Calculated properties

crystal & symmetry & system & functional & remark & result \\
\hline
Mn$_5$Ge & Cmmm & (100) face, 5.6 Å thick & GGA-PBEsol & doubtful & surface energy 2.7 J/m2 \\
Ca$_3$ZnAl$_3$Ge$_2$ & P$\bar{6}$2m & (10$\bar{1}$0) face, 18.1 Å thick & BEEF-vdW & doubtful: it includes the strain energy of another functional's geometry & surface energy 0.9 J/m2 \\
Hf$_3$TiS$_4$Se$_4$ & Pm & 2D form, 1 layer thick & rVV10 & doubtful & electron effective mass 0.50 m_e \\
Sr$_3$SSe$_2$ & Immm & neutral selenium vacancy defect ($\mathrm{Vac_{Se}}$), vs. pure elements, 30 atoms/cell & PET-OMat-S (machine-learned potential) & - & formation energy 4.6 eV \\
BaIr$_2$Sn$_2$ & - & (010) surface slab, slab thickness of about 12 Å, indexed in the ordered cell, Sn atoms nearest the surface replaced with Pb & SOGGA & - & density of states within about 0.2 eV of the Fermi level 0.605 states/eV per atom \\
PrCd2 & - & (10-10) film, about 9 Å thick, with Pb for the outermost Cd & r²SCAN & - & density of states within about 0.2 eV of the Fermi level 1.056 states/eV per atom; spin polarisation near the Fermi level 72.65 %; largest spin moment on one atom 2.426 μB \\
ordered In$_{0.75}$Ga$_{0.25}$N & P3m1 & - & r²SCAN & - & lattice constant a 3.459 Å; lattice constant c 11.26 Å \\
BaMg$_2$AgSi & Fmm2 & - & r²SCAN & - & density of states within about 0.4 eV of the Fermi level 0.423 states/eV per atom \\